First-principles data

At the HSE06+SOC level, Al0.375Ga0.625As0.5P0.5/Ge on Ge(110) shows a band offset VBM(Al0.375Ga0.625As0.5P0.5) − VBM(Ge) of -1.001 eV, a calculated band gap of Al0.375Ga0.625As0.5P0.5 of 1.969 eV and a calculated band gap of Ge of 0.716 eV.

According to r²SCAN, TaB2 on CdSe(0001) has a specific interfacial energy of 0.97 J/m2.

According to r²SCAN+rVV10 with HSE06 band edges, LaCuO2(01-12)/AlAs(110) has a band offset VBM(LaCuO2) − VBM(AlAs) of -1.49 eV and a band offset CBM(LaCuO2) − CBM(AlAs) of 0.34 eV.

At the r²SCAN+rVV10 with HSE06 band edges level, the NbC(100)/ML GaS contact (remark: this method failed a lab check: a barrier's change between two contacts, against spectra) shows an electron barrier height of 0.312 eV and a hole barrier height of 2.963 eV.

At the r²SCAN+rVV10 level, YTaO4(010) with a TiAl(101) overlayer shows a metal–substrate distance of 1.49 Å.

According to r²SCAN+rVV10, I-42d SiO2(001) on P-43m Cu3NbSe4(100) has a work of interfacial separation of 0.43 J/m2, a shortest interatomic distance across the interface of 1.90 Å and a potential step due to the interface dipole of 1.41 eV.

According to r²SCAN+rVV10 with HSE06 band edges, BeSe(110)/As2Te3(201) has a band offset VBM(BeSe) − VBM(As2Te3) of -1.24 eV and a band offset CBM(BeSe) − CBM(As2Te3) of 1.43 eV.

According to r²SCAN, an YC2 contact to AlGaSb2(001) has a specific interfacial energy of -0.28 J/m2.

At the r²SCAN+rVV10 with HSE06 band edges level, W5Si3(101) on top of SnWO4(010) (remark: this method failed a lab check: a barrier's change between two metals on one substrate) shows an electron barrier height of 0.14 eV and a hole barrier height of 1.64 eV.

At the r²SCAN+rVV10 level, WN(10-10) on MnPt(001) shows a work of interfacial separation of 2.87 J/m2, a shortest interatomic distance across the interface of 2.17 Å and a V_CPD of 0.54 eV.

According to r²SCAN+rVV10, Tl(0001) on TiO2-ended SrTiO3(001) (cubic perovskite structure) has a metal–substrate distance of 2.71 Å.

At the HSE06+SOC level, AlAs1−xPx (x = 0.25)/InxAl1−xP (x = 0.375) on AlAs0.75P0.25(001) shows a band offset CBM(In0.375Al0.625P) − CBM(AlAs0.75P0.25) of 0.027 eV, a band offset VBM(AlAs0.75P0.25) − VBM(In0.375Al0.625P) of 0.165 eV, a calculated band gap of AlAs0.75P0.25 of 1.999 eV and a calculated band gap of In0.375Al0.625P of 2.191 eV.

According to r²SCAN+rVV10 with HSE06 band edges, Mo(111) on top of Mg4Ta2O9(0001) (remark: this method failed a lab check: a barrier's change between two metals on one substrate) has an electron barrier height of 1.54 eV and a hole barrier height of 4.35 eV.

At the HSE06+SOC level, GaAs/Hg0.1875Zn0.8125S0.5Se0.5 on GaAs(110) shows a band offset VBM(GaAs) − VBM(Hg0.1875Zn0.8125S0.5Se0.5) of 0.985 eV, a calculated band gap of GaAs of 1.304 eV and a calculated band gap of Hg0.1875Zn0.8125S0.5Se0.5 of 1.989 eV.

According to r²SCAN with HSE06 band edges, AuAl2 on AlGaN2(000-1) (remark: this method failed its lab check) has an electron barrier height of 2.32 eV and a hole barrier height of 1.86 eV.

According to r²SCAN+rVV10 with HSE06 band edges, PbSe(110)/ZrSiO4(100) has a band offset VBM(PbSe) − VBM(ZrSiO4) of 3.80 eV.

At the r²SCAN+rVV10 level, SrMoO4(001) with an Ag(111) overlayer shows a metal–substrate distance of 2.44 Å.

At the r²SCAN+rVV10 with HSE06 band edges level, HgCdO2(100)/Y2SiO5(10-1) shows a band offset VBM(HgCdO2) − VBM(Y2SiO5) of 0.70 eV and a band offset CBM(HgCdO2) − CBM(Y2SiO5) of -4.00 eV.

As measured, the interface of Si with Lu2O3 has a conduction band offset of 2.1 eV (Lu2O3's edge is the higher, film, internal photoemission) and a valence band offset of 3 eV (Si's edge is the higher, film, XPS). According to r²SCAN with hybrid band edges, a Lu2O3 gate dielectric on Si (remark: a learned potential made the glass; this method failed its lab check) has an electron injection barrier of 1.777 eV and a hole injection barrier of 2.60 eV.

At the r²SCAN with HSE06 band edges level, a Nb2AlC contact to 6H-SiC(0001) (remark: this method failed its lab check) shows an electron barrier height of 0.23 eV and a hole barrier height of 2.68 eV.

At the r²SCAN+rVV10 level, BiOCl(001) on tetragonal MoO2(100) (remark: an idealized interface; this method failed its lab check) shows an inverse interfacial capacitance density including ionic relaxation of 11.0 m²/F and an extra SiO₂-equivalent thickness with electronic and lattice screening of 3.8 Å.

At the HSE06+SOC level, Al0.8125Ga0.1875N/Al0.5Ga0.5N on AlN(0001) shows a band offset CBM(Al0.5Ga0.5N) − CBM(Al0.8125Ga0.1875N) of -0.449 eV, a calculated band gap of Al0.8125Ga0.1875N of 5.180 eV and a calculated band gap of Al0.5Ga0.5N of 4.367 eV.

According to a dielectric-dependent hybrid+SOC, PbHfxTi1−xO3 (x = 0.25)/BaTiO3 on BaTiO3(001) has a band offset VBM(PbHf0.25Ti0.75O3) − VBM(BaTiO3) of 0.715 eV, a calculated band gap of PbHf0.25Ti0.75O3 of 2.496 eV and a calculated band gap of BaTiO3 of 3.187 eV.

According to r²SCAN+rVV10, MnPt(001) on BiOCl(001) (remark: this method failed a lab check: work of separation) has a work of interfacial separation of 0.58 J/m2.

At the r²SCAN+rVV10 level, Pt2Si(112) on Li3P(0001) (remark: this method failed a lab check: work of separation) shows a work of interfacial separation of 1.46 J/m2.

According to r²SCAN, a NbNi3 contact to InGaP2(001) has a specific interfacial energy of 0.32 J/m2.

At the r²SCAN+rVV10 level, the Re(0001)/ML WSi2N4 contact shows an unrelaxed work of adhesion of 0.500 J/m2, an interlayer spacing at the contact of 3.181 Å, a contact work function of 5.040 eV and a vacuum level (VL) shift due to the added sheet of -1.284 eV.

At the r²SCAN+rVV10 with HSE06 band edges level, TiPtGe(110)/SrO2(001) shows a band offset VBM(TiPtGe) − VBM(SrO2) of 2.33 eV and a band offset CBM(TiPtGe) − CBM(SrO2) of -0.87 eV.

According to r²SCAN with HSE06 band edges, an IrO2 contact to Si(001) (remark: this method failed its lab check) has an electron barrier height of 0.58 eV and a hole barrier height of 0.53 eV.

According to r²SCAN+rVV10, LiAlO2(100) with a Fe(110) overlayer (remark: this method failed a lab check: a work of adhesion's change between two substrates) has a contact angle of 136 °.

According to r²SCAN+rVV10, Zr-ended CaZrO3(010) with a Sn(100) overlayer (remark: this method failed a lab check: a work of adhesion's change between two substrates) has a work of separation (WoS) of 0.70 J/m2, a work of adhesion (capped at twice the metal surface energy) of 0.70 J/m2 and a contact angle of 80 °.

According to r²SCAN, a PtSn contact to Cd2SeTe(001) has a specific interfacial energy of 0.94 J/m2.